[LDA] bcc elemental antimony: density of states within about 0.4 eV of the Fermi level = 0.607 states/eV per atom
[r2SCAN] ZrRuP (Pnma): density of states within about 0.4 eV of the Fermi level = 0.515 states/eV per atom
[r2SCAN] monoclinic Hf2Zr4C3N3 (Cm), on the lattice of Hf2Ti4C3N3: density of states within about 0.4 eV of the Fermi level = 0.214 states/eV per atom
[PBEsol] rock salt copper(II) oxide: density of states within about 0.4 eV of the Fermi level = 0.758 states/eV per atom
[PBE+rVV10L] delta-MoN (P63mc): density of states within about 0.4 eV of the Fermi level = 0.407 states/eV per atom
[PBEsol] monoclinic HfNbO4 (P21/c) (remark: doubtful): density of states within about 0.4 eV of the Fermi level = 0.523 states/eV per atom
[LDA] monoclinic WTiMo2Te8 (Cm), +1.5% biaxial strain in the (100) plane: density of states within about 0.4 eV of the Fermi level = 0.417 states/eV per atom
[r2SCAN] trigonal Ag5Cu2Sn5 (P3m1): density of states within about 0.4 eV of the Fermi level = 0.378 states/eV per atom
[LAK] monoclinic NbTi3O8 (C2/m), +2.4% biaxial strain in the (001) plane, other dimensions held (remark: doubtful): density of states within about 0.4 eV of the Fermi level = 0.372 states/eV per atom
[RPBE] orthorhombic Cu2NiO4 (Imma): density of states within about 0.4 eV of the Fermi level = 0.659 states/eV per atom
[PBE] Ag3CuIn8 (C222), -2.4% uniaxial strain along [100]: density of states within about 0.4 eV of the Fermi level = 0.401 states/eV per atom, uniaxial stress, positive in tension = -0.559 GPa
[PBE] hexagonal TaVN2 (P-6), at 6 GPa: density of states within about 0.4 eV of the Fermi level = 0.236 states/eV per atom
[PBE+D3(BJ)] hexagonal NbWMo2S8 (P-6m2), at 1 GPa: density of states within about 0.4 eV of the Fermi level = 0.187 states/eV per atom
[PBEsol] V5SnN6 (C2/m): density of states within about 0.4 eV of the Fermi level = 0.693 states/eV per atom
[r2SCAN] orthorhombic Au12Sn3Sb (Pmm2): density of states within about 0.4 eV of the Fermi level = 0.258 states/eV per atom
[r2SCAN] orthorhombic WTiC (Pna21), on the lattice of WMoC: density of states within about 0.4 eV of the Fermi level = 0.391 states/eV per atom
[PBEsol] hexagonal molybdenum diboride (MoB2) (P63/mmc), at 8 GPa: density of states within about 0.4 eV of the Fermi level = 0.274 states/eV per atom
[PBE+D3(BJ)] trigonal ZrSSe (P3m1), on the lattice of MoSSe: density of states within about 0.4 eV of the Fermi level = 0.650 states/eV per atom
[PBE] orthorhombic Au3In5Sn3Sb (Amm2), +1.5% biaxial strain in the (001) plane: density of states within about 0.4 eV of the Fermi level = 0.427 states/eV per atom
[PBEsol] TiTaWN3 (Pm), at 3 GPa: density of states within about 0.4 eV of the Fermi level = 0.208 states/eV per atom
[r²SCAN+rVV10] monoclinic W2SeTe3 (Pm), +1.5% uniaxial strain along [010]: density of states within about 0.4 eV of the Fermi level = 0.225 states/eV per atom
[PBE] hexagonal VNbC2 (P-6): density of states within about 0.4 eV of the Fermi level = 0.487 states/eV per atom
[r2SCAN] orthorhombic TaNb5N6 (Imm2), -2% uniaxial strain along [001]: density of states within about 0.4 eV of the Fermi level = 0.102 states/eV per atom, energy relative to the unstrained cell = 7.703 meV/atom, uniaxial stress, positive in tension = -10.95 GPa
[WC] trigonal PbSi5C3Ge3 (P3m1): density of states within about 0.4 eV of the Fermi level = 0.117 states/eV per atom